First-principles data

zirconium(II) iodide (ZrI₂) (R3̄) was studied in r2SCAN+D3, where its net magnetization equals 0.11 Bohr magnetons per atom.